According to HSE06, ordered Mg0.5Zn0.5S0.5Se0.5 [No. 160] has a calculated direct gap Eg,dir of 2.742 eV.